Calculations on an O atom (bonded to 3 Ga; 2.60 Å from the defect) at an O vacancy holding one H (charge +1; as H on metal; the missing O was bonded to 2 Ga and 1 Zn; nearest metals Ga at 1.9 Å, Ga at 2.0 Å, Ga at 3.2 Å, Ga at 3.3 Å and Zn at 3.5 Å) in non-crystalline Ga-Zn oxide of metal composition Ga:Zn = 5:1 with HSE06 on r²SCAN geometries (remark: such values missed their lab check; a learned potential made the glass) yield a ¹⁷O quadrupole coupling constant (C_Q) of 6.03 MHz. With r²SCAN on r²SCAN+rVV10 geometries, we obtain for a surface O atom (bonded to Si, and to Mo of the adsorbate; 0.3 Å below the adsorbate-free surface's top heavy atom) beside the adsorbed product of the step O-Mo(NtBu)2(NMe2)* → O-MoH(NtBu)2* + MeN=CH2 (earlier: Mo(NtBu)2(NMe2)2 binds at O-H and loses NMe2 as HNMe2) on α-cristobalite SiO2(101) with 4.9 single silanols per nm² (coverage 0.61 per nm²) (remark: the product may have lower forms) an atoms-in-molecules (AIM) charge on O in the ground state of -1.43 e and a Bader charge of O with the core hole (hole charge included) of -0.84 e. Calculations on SiHI3 on Si-terminated TaSi2(10-12) with detailed balance with unit sticking on rev-vdW-DF2 (remark: this method missed its lab check on binding energies) yield a desorption rate constant at 200 °C, log10(k/s⁻¹) of 10.4, a desorption rate constant at 300 °C, log10(k/s⁻¹) of 11.5 and a desorption rate constant at 400 °C, log10(k/s⁻¹) of 12.3. With DFT-r2SCAN, we obtain for a freestanding 0.7-nm-thick (10-10)-oriented thin film of Ru (ruthenium) (No. 194) (ordered hydrogen adlayer of 8.7 atoms per nm² on top of a slab of 6 atomic layers, each face cut at a plane of ruthenium 0.78 Å above the next plane) (remark: magnetic here, unlike the bulk, perhaps spuriously; functionals differ widely on its moments) a density of states at the Fermi energy per conductor atom of 0.977 states/(eV atom). Calculations on the aqueous cleavage of the Al-O bond of Al(OH)F(H2O)-OAl(OH)2(H2O) (a cluster model of Al2O3) by HF2⁻ (3 further explicit waters, etchant at 1 mol/L, a path on which the metal first binds the new group) with ωB97M-V/SMD//B3LYP-D4 (remark: this method missed its lab check; includes the metal's uptake of water; the metal may hold too few waters; forms with a further bridge, which can be much lower, were left out) yield a Gibbs free energy of association of the separated reactants into the reactant complex at 25 °C of 0.9 kJ/mol, a ΔG_TS1 referenced to the separate reactants (Al–F bond making and H transfer, T = 25 °C) of 7.4 kJ/mol, a ΔG(INT1) at 25 °C relative to separated reactants (scissile bond intact, incoming non-water ligand coordinated to the metal) of -65.8 kJ/mol, a ΔG of TS2 vs. separated reactants (Al–F formation, 25 °C) of -33.6 kJ/mol, a ΔG(separated reactants → Int2) at 25 °C, with the bond still intact and a new ligand other than water on the metal of -93.7 kJ/mol and a Gibbs free energy of TS3 (Al-O bond cleavage) relative to the separated reactants at 25 °C of -53.1 kJ/mol. With B3LYP-D4/C-PCM, we obtain for the first intermediate in the aqueous cleavage of the Si-O bond of SiF2-O in the ring SiF2O(SiH2O)3 (a cluster model of SiO2) by HF (3 further explicit waters, etchant at 1 mol/L, associative path; at this point: adduct) a d(Si–O) for the bond to the leaving group of 1.673 Å. With PBEsol on HSE06 geometries, we obtain for a fluorine interstitial defect in bixbyite indium oxide (charge 0, spin 1/2, about C1 symmetry, nucleus: In with 6 O at 2.10 to 2.23 Å, 2.11 Å from the atom with the most spin) (remark: the isotropic part lacks core polarization) a ¹¹⁵In isotropic hyperfine constant of -121 MHz and a ¹¹⁵In anisotropic HF coupling A_aniso (A∥ = A_iso + 2A_aniso) of -0.88 MHz. With ωB97M-V/SMD//B3LYP-D4, we obtain for the oxidation of the Si–H bond in the silicon cluster model Si(SiH3)F2–H by HO2⁻ in aqueous solution (multistep oxidation in 1 M etchant with 3 extra explicit solvent waters) (remark: this method missed its lab check) an electronic energy of the entrance-channel complex relative to the separated-reactant asymptote of -36.6 kJ/mol, an electronic energy of the intermediate adduct with respect to the isolated reactants of -114.8 kJ/mol and an electronic energy change from the isolated reactants to the product complex of -575.6 kJ/mol. With DFT-r2SCAN, we obtain for oxygen vacancy (V_O) close to the interface between amorphous HfO2 and amorphous In2O3 (at a depth of 2.4 Å in amorphous In2O3 from interface 1) (remark: one site in one model; shallow levels aren't counted; a lower structure may be missing) a charge state stable throughout the band gap of amorphous In2O3 of 2 e. With TASK on r²SCAN geometries, we obtain for germanium-doped GaAs (F-43m) with a dopant concentration of 8.1×10²⁰ atoms/cm³ (3.7% of the arsenic replaced) (periodic dopants in charge state q = 0, undoped lattice parameters from r2SCAN, w/o SOC) (remark: not checked against measurements) a Fermi level position below the valence band maximum of the undoped host at the same hole concentration with a jellium background of 0.263 eV. Calculations on GaAs (F-43m) (under a constant hydrostatic tension of 2 GPa, in tension along [111], other stresses relaxed, stress and strain counted from the hydrostatic state) with RPBE yield a tensile stress (true) at 13.8% extension of 7.16 GPa and a tensile stress (true) at 15% extension of 6.86 GPa. Calculations on an extra Ga atom in amorphous Al2O3 (charge +2, Fermi level at mid-gap, mean over cells' lowest sites) with PBEsol on r²SCAN geometries (remark: not checked against measurements; a learned potential made the glass) yield a solution energy referenced to bulk Ga of 1.45 eV and a dissolution energy with respect to a free Ga atom of -1.61 eV.